At the DFT (PBE) level, ZnAl$_6$SiN$_8$ (#6) (+1.5% biaxial strain parallel to (010)) (remark: without LO-TO splitting) shows a highest phonon wavenumber at q = 0 (without LO–TO splitting) of 831 cm^-1. At the PW91 level, Nb3V3As2 (R32) (+1.6% uniaxial strain along [11-20]) (remark: doubtful) shows a DOS within ~0.2 eV of E$_F$ of 0.568 states/eV per atom. According to DFT (PBEsol), BaTaO$_3$ (#221) (+1% biaxial strain parallel to (111)) has a DOS within ~0.2 eV of E$_F$ of 0.232 states/eV per atom, an energy difference ΔE with respect to the unstrained lattice of 2.286 meV per atom and an average in-plane stress (σ$_{xx}$ + σ$_{yy}$)/2 (tensile > 0) of 2.956 GPa. At the DFT (PBE) level, WAl$_2$ (#225) shows a DOS within ~0.2 eV of E$_F$ of 1.153 states/eV per atom and a mean magnitude of the group velocity on the Fermi surface of 3.764 10⁵ m/s. At the DFT (PBEsol) level, Ge$_7$C (#12) (+1.5% biaxial strain parallel to (001)) shows a longest center-to-vertex distance in the C coordination polyhedron of 2.112 Å and an ε$_⊥$ (normal to the (001) plane) of -0.919 %. At the GW (G₀W₀@LDA) level, ordered Sn$_{0.5}$Si$_{0.5}$O$_2$ (#65) (+0.5% biaxial strain parallel to (010)) shows a calculated band gap of 4.12 eV. According to DFT (PBEsol), LaNi$_2$Zn (#194) (+1.5% biaxial strain parallel to (10-10)) has a DOS within ~0.4 eV of E$_F$ of 0.672 states/eV per atom. At the DFT (PBE) level, NbMoV$_2$O$_8$ (#47) (+1.6% biaxial strain parallel to (001)) shows a lattice parameter along the a axis of 2.970 Å, a b of 6.776 Å, a c-axis length of 6.709 Å, a mass density of 5.150 g/cm^3, an average nearest-neighbour interatomic distance of 1.993 Å and a min. Nb–1NN distance of 1.976 Å.